First-principles data

When HgP2 (P-3m1) is calculated with r²SCAN+D3(BJ), the lattice parameter along the a axis is 3.259 Å and the c-axis lattice parameter is 7.440 Å.
When F on the N site (4-fold site) in Mg₃BN₃ (#194) (on 1 of 18 sublattice sites) is calculated with r²SCAN, the lattice parameter along the a axis is 3.540 Å, the c-axis lattice parameter is 16.06 Å, the average nearest-neighbor distance at the doped site is 1.973 Å and the relative change in volume per atom is 1.168 %.
We ran r²SCAN on Ag on the vanadium site in A15 PdV₃ (on 1 of 24 sublattice sites) and found that its lattice parameter along the a axis is 4.793 Å, its mean dopant–neighbour distance over the 14 closest atoms is 2.819 Å and its relative change in volume per atom is 0.731 %.
We ran r²SCAN on MnSr₂Te₂F₂ (#115) and found that its lattice parameter along the a axis is 4.252 Å and its c-axis lattice parameter is 9.519 Å.